Simulation summary

[r2SCAN+rVV10 shifted to the HSE06 gap] triclinic C19H16FN3O (space group P-1): refractive index n at 14° from [010] (λ = 589 nm) = 1.58, refractive index for 589 nm light polarised at an angle of 29° to the a-axis = 1.90, RI at 589 nm (29° from the c axis) = 2.36
[r2SCAN+rVV10 shifted to the HSE06 gap] triclinic C21H24O8S2 (space group P1): RI at 589 nm (14° from the c axis) = 1.66, principal refractive index at 589 nm (axis close to the bc-plane normal) = 1.69, refractive index n at 15° from [010] (λ = 589 nm) = 1.80
[r2SCAN+rVV10 shifted to the HSE06 gap] GdI2Br (space group C2/m): RI at 589 nm (43° from the c axis) = 1.98, RI at 589 nm (along b) = 2.02, refractive index for 589 nm light polarised at an angle of 23° to the a-axis = 2.06
[r2SCAN+rVV10 shifted to the HSE06 gap] orthorhombic Se (space group C222_1): a-axis refractive index at 589 nm = 3.55, RI at 589 nm (along b) = 3.03, n (E ∥ c, λ = 589 nm) = 3.73; vs observed: Se (P3121): refractive index 3 (at 589 nm, in the basal plane, 298 K); Se (trigonal, class 32, P3121): refractive index 3.41 (single crystal, at 10600 nm, along c)
[r2SCAN shifted to the HSE06 gap] Cu3VO6 (space group Cmc21): a-axis refractive index at 589 nm = 2.97, RI at 589 nm (along b) = 2.31, n (E ∥ c, λ = 589 nm) = 2.86
[r2SCAN+rVV10 shifted to the HSE06 gap] trigonal Mn2Ga2S5 (space group P-3m1): refractive index at 589 nm (E ⊥ c) = 2.68, n (E ∥ c, λ = 589 nm) = 2.88
[r2SCAN+rVV10 shifted to the HSE06 gap] Na3NdTm2Se6 (space group C2/m): n(589 nm, E ⊥ ab) = 2.40, RI at 589 nm (along b) = 2.58, a-axis refractive index at 589 nm = 2.58
[r2SCAN+U shifted to the HSE06 gap] In2TiO3 (space group Pnma): a-axis refractive index at 589 nm = 3.03, RI at 589 nm (along b) = 3.51, n (E ∥ c, λ = 589 nm) = 3.48
[r2SCAN+rVV10 shifted to the HSE06 gap] monoclinic Na2BiNpSe4 (space group P2/m): refractive index at 589 nm for light polarized nearly perpendicular to the ab plane = 2.75, refractive index for 589 nm light polarised at an angle of 5° to the a-axis = 2.99, RI at 589 nm (along b) = 3.43
[r2SCAN+rVV10 shifted to the HSE06 gap] monoclinic MnSb4S7 (space group C2/m): RI at 589 nm (27° from the c axis) = 3.89, refractive index n at 27° from [010] (λ = 589 nm) = 4.18, principal refractive index at 589 nm (axis close to the bc-plane normal) = 4.37
[r2SCAN shifted to the HSE06 gap] monoclinic CdNpVO6 (space group C2/c): RI at 589 nm (30° from the c axis) = 1.90, RI at 589 nm (along b) = 2.11, refractive index for 589 nm light polarised at an angle of 36° to the a-axis = 2.21
[r2SCAN+rVV10 shifted to the HSE06 gap] triclinic C22H30O4S2Si2 (space group P-1): refractive index n at 43° from [010] (λ = 589 nm) = 1.61, RI at 589 nm (13° from the c axis) = 1.71, refractive index n at 48° from [010] (λ = 589 nm) = 2.37
[r2SCAN+U+rVV10 shifted to the HSE06 gap] triclinic RbMnSn2Cl8 (space group P-1): refractive index for 589 nm light polarised at an angle of 24° to the a-axis = 1.96, RI at 589 nm (37° from the c axis) = 2.02, refractive index n at 26° from [010] (λ = 589 nm) = 2.30
[r2SCAN shifted to the HSE06 gap] orthorhombic InTaO4 (space group Pnc2): a-axis refractive index at 589 nm = 2.16, RI at 589 nm (along b) = 2.13, n (E ∥ c, λ = 589 nm) = 2.05
[r2SCAN shifted to the HSE06 gap] NaCd2AlF8 (space group Cmmm): a-axis refractive index at 589 nm = 1.45, RI at 589 nm (along b) = 1.44, n (E ∥ c, λ = 589 nm) = 1.46
[r2SCAN shifted to the HSE06 gap] Sr2Cu3O5 (space group Cmmm): a-axis refractive index at 589 nm = 3.15, RI at 589 nm (along b) = 2.65, n (E ∥ c, λ = 589 nm) = 1.90